DFT results

crystal & symmetry & method & result \\
\hline
IS$_2$Tl$_5$ & #140 & r2SCAN+rVV10 & calculated least direct gap 0.97 eV; calculated band gap with spin-orbit coupling 0.79 eV \\
C$_{12}$H$_{24}$MgO$_2$ & #2 & hybrid DFT (HSE06) & calculated least direct gap 4.73 eV; calculated band gap with spin-orbit coupling 4.67 eV \\
Rb2PbSn2Se4 & C2/m & hybrid DFT (HSE06) & calculated least direct gap 1.25 eV; calculated band gap with spin-orbit coupling 1.09 eV; calculated least direct gap with spin-orbit coupling 1.15 eV \\
Li$_2$S$_6$UY$_2$ & #12 & hybrid DFT (HSE06) & calculated least direct gap 2.75 eV \\
Al$_4$BaO$_7$ & #62 & hybrid DFT (HSE06) & calculated least direct gap 6.14 eV; calculated band gap with spin-orbit coupling 6.03 eV \\
Sr2RhSnO6 & P21/c & hybrid DFT (HSE06) & calculated least direct gap 1.70 eV \\
AgO$_8$S$_2$V & #12 & hybrid DFT (HSE06) & calculated least direct gap 2.81 eV \\
Ag$_2$Mo$_3$O$_{10}$ & #12 & hybrid DFT (HSE06) & calculated least direct gap 0.90 eV; calculated band gap with spin-orbit coupling 0.85 eV; calculated least direct gap with spin-orbit coupling 0.89 eV \\